Computed values

We ran PET-MAD-S 1.6 (machine-learned potential) on InAl2BSb4 in P3m1 and found that its elastic constant C44 is 24.68 GPa, its Poisson's ratio (Hill average) is 0.274, its Vickers hardness (empirical estimate) is 4.341 GPa, its longitudinal speed of sound in a polycrystal is 4.311 km/s, its transverse speed of sound in a polycrystal is 2.407 km/s and its elastic Debye temperature is 263.1 K.
When InGa4AlAs6 in P3m1 is calculated with SevenNet-l3i5 (machine-learned potential), the elastic constant C44 is 23.90 GPa, the Poisson's ratio (Hill average) is 0.286, the Vickers hardness (empirical estimate) is 4.155 GPa, the longitudinal speed of sound in a polycrystal is 4.346 km/s, the transverse speed of sound in a polycrystal is 2.378 km/s and the elastic Debye temperature is 270.9 K.
We ran PET-OMat-S (machine-learned potential) on Ge5S2Se2Te in R-3m and found that its elastic constant C44 is 39.92 GPa.
When V2RuNiSi2 in R3m is calculated with PET-OMat-S (machine-learned potential), the elastic constant C44 is 59.23 GPa, the Poisson's ratio (Hill average) is 0.332, the longitudinal speed of sound in a polycrystal is 6.356 km/s, the transverse speed of sound in a polycrystal is 3.189 km/s and the elastic Debye temperature is 435.6 K.
We ran PET-OMat-S (machine-learned potential) on Sc5C3N in P63mc and found that its elastic constant C44 is 59.28 GPa.
When InGaS2 in P-6m2 is calculated with SevenNet-l3i5+D3(BJ) (machine-learned potential), the elastic constant C44 is 5.67 GPa and the Poisson's ratio (Hill average) is 0.338.
We ran MACE-MPA-0 (machine-learned potential) on ScBi2AlO6 in R-3 and found that its elastic constant C44 is 51.26 GPa, its Poisson's ratio (Hill average) is 0.231, its longitudinal speed of sound in a polycrystal is 4.946 km/s, its transverse speed of sound in a polycrystal is 2.925 km/s and its elastic Debye temperature is 412.8 K.
When Sn2GeSi in P-4m2 is calculated with vdW-DF2, the elastic constant C44 is 31.18 GPa, the Poisson's ratio (Hill average) is 0.203, the Vickers hardness (empirical estimate) is 3.871 GPa, the longitudinal speed of sound in a polycrystal is 3.977 km/s, the transverse speed of sound in a polycrystal is 2.428 km/s and the elastic Debye temperature is 250.7 K.